Calculated properties

Within DFT (r2SCAN), the tellurium-silicon pair (TeAs–SiAs) in gallium arsenide (charge 0, Cs symmetry, local vibrational mode: the 2nd highest of 3) is found to have a harmonic vibrational frequency shift on substituting ³⁰Si for the defect's ²⁸Si of -10.6 cm^-1. The phosphorus-boron pair (PN–BGa) in gallium nitride (charge 0, Cs symmetry, local vibrational mode: the 2nd highest of 7) was studied in DFT (r2SCAN) (remark: may lie within the host's longitudinal optical band), where its isotopic shift Δν in the harmonic approximation (¹⁰B relative to ¹¹B at the B atom of the defect) equals 13.1 cm^-1 and its harmonic ¹⁴N → ¹⁵N isotope shift for an N atom 1.65 Å from the defect B atom equals -3.9 cm^-1.